{"formula": "Ge–Si₀.₆₈₇₅Ge₀.₃₁₂₅ heterointerface on Si₀.₇₈₁₂₅Ge₀.₂₁₈₇₅(110)", "xc": "HSE06+SOC", "barrier height for electrons going from Ge to Si₀.₆₈₇₅Ge₀.₃₁₂₅ [eV]": -0.175, "barrier height for holes going from Ge to Si₀.₆₈₇₅Ge₀.₃₁₂₅ [eV]": 0.742, "theoretical band gap Eg of Ge [eV]": 0.410, "theoretical band gap Eg of Si₀.₆₈₇₅Ge₀.₃₁₂₅ [eV]": 0.978}